crystal, space group, system, method, surface energy per unit area [J/m2]
BaCa2Br6, P-31m, "(11-20) surface, 14.7 Å film", r²SCAN, 0.27